Simulation summary

Crystal; Symmetry; Theory; Result; expt.
Ca3AlSb3; Pnma, No. 62; r²SCAN+rVV10; calculated smallest direct gap 0.57 eV; band gap 0.65 eV
Sc11Ga20OsO48; P1, No. 1; HSE06; calculated smallest direct gap 2.99 eV; -
Zr3SnO7; P2_1, No. 4; HSE06; "calculated smallest direct gap 4.00 eV; bandgap calculated with spin–orbit coupling (SOC) 3.87 eV"; -
Ba2Sc2O5; Ima2, No. 46; HSE06; "calculated smallest direct gap 4.31 eV; volumetric mass density 5.05 g/cm^3; formation energy ΔE_cp relative to the most competing phases 23 meV atom⁻¹"; -
iron(II) pyrophosphate; P-1, No. 2; HSE06; "calculated smallest direct gap 4.24 eV; volumetric mass density 3.76 g/cm^3; formation energy ΔE_cp relative to the most competing phases -11 meV atom⁻¹"; -
Na2MnSe2; Ibam, No. 72; HSE06; "calculated smallest direct gap 3.08 eV; bandgap calculated with spin–orbit coupling (SOC) 2.90 eV"; -
BaHf4N6; Cmcm, No. 63; HSE06; "calculated smallest direct gap 1.29 eV; volumetric mass density 10.45 g/cm^3; formation energy ΔE_cp relative to the most competing phases 22 meV atom⁻¹"; -
carbonyl azide; Pnma, No. 62; HSE06; calculated smallest direct gap 4.94 eV; -
Cu2CdGeTe3S; Cm, No. 8; HSE06; "calculated smallest direct gap 0.77 eV; bandgap calculated with spin–orbit coupling (SOC) 0.61 eV"; -
HgZn2Te2S; Cmc2_1, No. 36; HSE06; "calculated smallest direct gap 1.61 eV; bandgap calculated with spin–orbit coupling (SOC) 1.40 eV"; -
Rb2LiGaF6; R-3m, No. 166; HSE06; calculated smallest direct gap 9.02 eV; -
NaBiTe2; R-3m, No. 166; HSE06; "calculated smallest direct gap 1.85 eV; bandgap calculated with spin–orbit coupling (SOC) 0.76 eV"; -
RbLi6TaO6; R-3m, No. 166; r2SCAN; calculated smallest direct gap 5.21 eV; -
La2ZrO5; Pnma, No. 62; HSE06; calculated smallest direct gap 5.64 eV; -
LiH2SeI; Pmma; HSE06; calculated smallest direct gap 4.57 eV; -
HgCd5O6; C2/m, No. 12; HSE06; calculated smallest direct gap 0.33 eV; -